Computed values

[rev-vdW-DF2] the reaction H2O* + Br* → HBr* + OH* on Mo(110) precovered with 6.2 Br per nm², 1.12 nm² cell (remark: the barrier may be too high, as the path starts above the reactants' lowest state; the saddle is mainly another motion than the bond's breaking): length of the breaking O-H bond in the transition state = 1.06 Å, r(H···Br) of the newly forming bond in the transition structure = 1.89 Å, magnitude of the imaginary vibrational wavenumber at the saddle point, slab kept rigid = 4 cm-1, net atomic Bader charges summed over the adsorbate in the transition state = -0.63 e, ZPE(TS) − ZPE(reactant state) = -0.03 eV
[rev-vdW-DF2] acac* + CH3OH* → Hacac* + CH3O* on Rh(211), Hacac: acetylacetone (enol), acac: acetylacetonate: length of the breaking O-H bond in the transition state = 1.29 Å, r(O···H) of the newly forming bond in the transition structure = 1.15 Å, magnitude of the imaginary vibrational wavenumber at the saddle point, slab kept rigid = 407 cm-1, net atomic Bader charges summed over the adsorbate in the transition state = -0.69 e, ZPE(TS) − ZPE(reactant state) = -0.10 eV